Ni-Ag compound Ni2Ag5 (#12)
functional: DFT-PBEsol
lowest optical phonon at the zone centre (negative if imaginary): 83.28 cm⁻¹